First-principles data

Formula & Space group & System & Theory & Remark & Result & experiment \\
\hline
TiWAs2 & Imm2 & +1% biaxial strain in the (010) plane & rSCAN & - & calculated electronic band gap 0.0 eV & - \\
Y3InN4 & R-3m & - & PBEsol & doubtful: it includes the strain energy of another functional's geometry & formation energy from the elements -1.4 eV per atom & - \\
Al₆TaW & P4/mmm & - & LDA & - & volume per atom 15 Å^3/atom & - \\
GeN₄Si₂ & Pm & - & PBEsol & - & me* 0.39 mₑ & - \\
Pd5CdAs & P4/mmm & -2.25% uniaxial strain along [001] & MACE-MPA-0 (machine-learned potential) & - & strain energy Es 3.044 meV per atom; σ_uniaxial (tensile > 0) -2.577 GPa & - \\
PbSeTe₂Zn₂ & Imm2 & - & r2SCAN & - & volume per atom 32 Å^3/atom & - \\
AlBiLa₂O₆ & P6̄m2 & on the lattice of La2YAlO6 & PBE & - & harmonic mean of the directional hole effective masses 1.089 mₑ & - \\
In₂Mg₂O₅ & P6₃/mmc & - & MACE-MPA-0 (machine-learned potential) & - & bulk modulus K 122 GPa & - \\
SrTiO3 & Amm2 & - & PBEsol & - & average high-frequency dielectric constant 6.234; n∞ (orientational average) 2.497 & SrTiO3 (Pm-3m): electronic permittivity 6.1 (from refractive index squared); SrTiO3 (cubic, Pm-3m): refractive index 2.409 (at 589 nm, synthetic) \\
O₈SnZn₆ & Fm3̄m & - & PBE+U & - & lowest ω_opt(Γ) (< 0 if imaginary) 74.41 cm-1 & - \\
CoFe₄Mn₃ & C2/m & - & PBEsol & - & minimum distance from Fe to its nearest neighbors 2.406 Å; longest Fe bond length in the first coordination shell 2.425 Å & - \\
Hg₂LiNaTe₂ & P3̄m1 & - & LDA & doubtful: it includes the strain energy of another functional's geometry & formation energy from the elements -0.3 eV per atom & - \\
Se₂Ta & - & free-standing 2D crystal & PBEsol & - & nearest-neighbor distance averaged over all atoms 2.585 Å; vertical distance between the top and bottom atoms 3.314 Å; lattice parameter a 3.437 Å; mean Ta-site bond distance (CN = 6) 2.585 Å & - \\
Ba₃O₉Ti₂Zr & Cmmm & +0.8% uniaxial strain along [100] & PBE & - & calculated smallest direct gap 2.130 eV & - \\
Mg2PCl & P-6m2 & - & PET-OMat-S (machine-learned potential) & - & bulk modulus K 50 GPa & - \\
Ge₆SeTe₅ & Cm & -2% biaxial strain in the (001) plane & LDA & - & calculated smallest direct gap 0.420 eV & - \\